First-principles data

Formula & Symmetry & Case & Functional & Result \\
\hline
Au-Ag-In-Sn compound Au2Ag4InSn3 & #38 & - & DFT (r2SCAN) & volume 21 Å³/atom \\
rock-salt strontium monoxide & #225 & rhodium substitutional on strontium, 1 of 27 replaced & B3PW91 & calculated gap between filled and empty levels 1.777 eV \\